Formula & System & Theory & Maximum n-type power factor at room temperature (τ = 10 fs) [μW/(cm K²)] & (S²σ)_max for hole doping (CRTA, τ = 10 fs, T = 300 K) [μW/(cm K²)] \\
\hline
chalcopyrite zinc tin phosphide & temperature: 300, doping: 18 & a relaxation time of 10 fs in r2SCAN with spin-orbit coupling & 21.4 & 14.7 \\